Computed values

crystal  space group  system  functional  remark  result
Mg3O2Se  Cc, monoclinic  -  GGA-PBEsol  -  average volume per atom 15 Å³/atom
La2CaGeN  P4/mmm, tetragonal  at the lattice parameters of CaLa2SnN  PET-MAD-S 1.6 (machine-learned potential)  without LO-TO splitting  ω_max(Γ) 288 cm-1